First-principles data

| Crystal | Functional | Remark | Result |
|---|---|---|---|
| fluorite-type NiSi₂(111) on a xenotime TbPO₄(110) substrate | r2SCAN+rVV10 with HSE06 band edges | this method failed a lab check: a barrier's change between two metals on one substrate; 4f levels left out | electron barrier 3.10 eV; hole barrier 4.81 eV |
| tetragonal W₅Si₃(101) on an α-CdP₂(010) substrate, coincidence cell 2 | r2SCAN+rVV10 with HSE06 band edges | this method failed a lab check: a barrier's change between two metals on one substrate | electron barrier 1.12 eV; hole barrier 0.995 eV |
| film of hexagonal NbN(101̄0) on orthorhombic GeAsSe(001) | r2SCAN+rVV10 | this method failed a lab check: work of separation | work of separation 0.322 J/m² |
| film of fergusonite NdNbO₄(221̄) on wurtz-stannite Cu₂CdSiSe₄(010) | r2SCAN+rVV10 | - | work of separation 0.665 J/m²; shortest distance across 2.02 Å; interface dipole -0.0247 eV |
| film of cubic ZrO₂(111) on triclinic In₄Sn₃O₁₂(011̄) | r2SCAN+rVV10 | - | work of separation 2.32 J/m²; shortest distance across 2.05 Å; interface dipole 0.0201 eV |
| a-HfO₂ with a Bi₃Y metal gate | r2SCAN with HSE06 band edges | a learned potential made the glass; doubtful | hole barrier 4.13 eV |
| Pnma Co2Si(001) on Pbcn MgNb2O6(010) | r2SCAN+rVV10 with HSE06 band edges | this method failed a lab check: a barrier's change between two metals on one substrate | electron barrier 1.11 eV; hole barrier 4.07 eV |
| P63mc GaN(11-20) on F-43m GaP(100) | r2SCAN+rVV10 with HSE06 band edges | - | valence offset (film less substrate) -0.881 eV; conduction offset (film less substrate) 0.106 eV |